compound  space group  method  remark  magnetic moment per atom [μ_B/atom]
Ca1 Cu2  Imma  rev-vdW-DF2  -  0.00
Nb4 W1  Fmmm  DFT (r2SCAN)  -  0.00
Be1 O6 Rh2 Si1  P-6m2  DFT (r2SCAN)  -  0.00
B16 Ho3 Na1 Ni4  I-4m2  DFT (PBEsol)  4f moments left out  0.00
Sc5B6  P-6m2  DFT (LDA)  -  0.04
Bi2 S1 Te2  R3m  r²SCAN+rVV10  -  0.00
Cs3 Ge4 Pt1  P42/mcm  r²SCAN+rVV10  -  0.00
P2 Ti1  C2/m  DFT (PBEsol)  -  0.00
Be1 Rh2 Si2  P-3m1  DFT (r2SCAN)  -  0.00
LuS3  Cmcm  r²SCAN+rVV10  -  0.00
Bi2 Li1 O6 V1  R3  DFT (r2SCAN)  -  0.00
HgZn2  Cmmm  DFT (r2SCAN)  -  0.00
Ga1 I5 Pb1  I-4  r²SCAN+rVV10  -  0.00
Hg1 O48 Re12 Sr6  P-3  DFT (r2SCAN)  -  0.00
Cl2 Li4 N1 Ni1  Immm  DFT (r2SCAN)  -  0.00
B1 Ir1 Lu1 Ni1  P3212  DFT (PBE)  -  0.00
C2 O7 Ti2  C2/m  r²SCAN+D4  -  0.00
Ge4 Si1  I41/a  r²SCAN+rVV10  -  0.00
B1 I2 In1 O3 Zn2  R3  DFT (r2SCAN)  -  0.00
Be1 S1  P63mc  r²SCAN+rVV10  -  0.00
Cl1 Co1 Se1 Te1  C2/m  r²SCAN+rVV10  -  0.00
Lu3B2N4  Immm  DFT (r2SCAN)  -  0.00
Br2 Cu4 S1  P21  r²SCAN+D4  -  0.00
O9 P2 Si2  I4/m  DFT (r2SCAN)  -  0.00
Hf2SeBr5  Amm2  r²SCAN+rVV10  -  0.03
Pb1 Pt2 Se3  P41212  DFT (r2SCAN)  -  0.00
P2 Pt6 Sr1  Pa-3  DFT (r2SCAN)  -  0.00
Co2 Ge4 Th1 Ti1  Immm  DFT (r2SCAN)  -  0.00
P1 W1  I41md  DFT (PBEsol)  -  0.00
Cu1 S3 Sc1 Sn1  Cmc21  DFT (r2SCAN)  -  0.00
Ga1 Ir1 Mn1  I-4m2  DFT (r2SCAN)  -  0.00
F1 Nb1 O3 Ra1  Cmc21  DFT (r2SCAN)  -  0.00